Simulation summary

At the GGA-PBEsol level, Ni₉Hf₂Mg (P4/mmm, No. 123) (under biaxial strain of +2.4% in the (001) plane) (remark: doubtful) shows a strain energy of 10.18 meV/atom.
According to PET-MAD-S 1.6 (machine-learned potential), Al₂Na₂As₃ (P2₁/c, No. 14) (under biaxial strain of -1.2% in the (010) plane) has a strain energy of 1.621 meV/atom and a mean in-plane normal stress in the tension-positive convention of -0.966 GPa.
At the GFN1-xTB (tight binding) level, NiIr₈ (I4/mmm, No. 139) (under biaxial strain of +2% in the (110) plane) shows a strain energy of 7.881 meV/atom and a mean in-plane normal stress in the tension-positive convention of 3.789 GPa.
According to GGA-PBEsol, GaIrRuCr (R3m, No. 160) ([11̄00] axis strained uniaxially by +2%) has a strain energy of 5.575 meV/atom and a uniaxial normal stress (compression negative) of 6.589 GPa.
According to rigid-ion Morse (force field), Ruddlesden-Popper strontium orthotitanate (I4/mmm, No. 139) (+1.5% (001) biaxial strain, out-of-plane dimension fixed) has a strain energy of 4.816 meV/atom and a mean in-plane normal stress in the tension-positive convention of 3.545 GPa.
According to PET-OMat-S (machine-learned potential), kesterite Cu2ZnSnSe4 (I-4) (-2% uniaxial strain along [100]) has a strain energy of 1.159 meV/atom and a uniaxial normal stress (compression negative) of -0.752 GPa.
According to MACE-MPA-0 (machine-learned potential), Rh2CoPtAl4 (R-3m) (-1% biaxial strain in the (0001) plane) has a strain energy of 3.053 meV/atom and a mean in-plane normal stress in the tension-positive convention of -3.711 GPa.
According to PBEsol+D3, GeI₃ (R3̄, No. 148) (under biaxial strain of +3% in the (101̄0) plane) has a strain energy of 5.372 meV/atom and a mean in-plane normal stress in the tension-positive convention of 0.681 GPa.
According to SevenNet-0 (machine-learned potential), AuFeY₂ (P4/mmm, No. 123) (under biaxial strain of +1.5% in the (001) plane) has a strain energy of 1.652 meV/atom and a mean in-plane normal stress in the tension-positive convention of 0.805 GPa.
According to PET-MAD-S 1.6 (machine-learned potential), SnPd (Pnma, No. 62) ([100] axis strained uniaxially by +0.75%) has a strain energy of 0.190 meV/atom and a uniaxial normal stress (compression negative) of 0.418 GPa.
According to PET-MAD-S 1.6 (machine-learned potential), SnPb₄S₃Se₂ (I4/mmm, No. 139) ([110] axis strained uniaxially by +2%) has a strain energy of 3.606 meV/atom and a uniaxial normal stress (compression negative) of 2.061 GPa.
According to GFN1-xTB (tight binding), Pt₈SeS₇ (P1, No. 1) ([010] axis strained uniaxially by -0.8%) has a strain energy of 0.158 meV/atom and a uniaxial normal stress (compression negative) of -0.311 GPa.